| Formula | Space group | Case | Theory | Result |
|---|---|---|---|---|
| Ba₂Cr₂Fe₄O₁₁ | C2, No. 5 | transition: Néel | r2SCAN+U fit to orders | T_N^MF (total-energy mapping) 1259 K; θ_CW (fit to energies of magnetic configurations) -1042 K; spin-wave bandwidth from exchange constants fitted to magnetic orderings 139 meV; spin-wave velocity (total-energy mapping) 32.4 km/s |
| K3LuCl6 | R-3 | - | DFT-PBE | magnetic moment 0.0 Bohr magnetons per atom |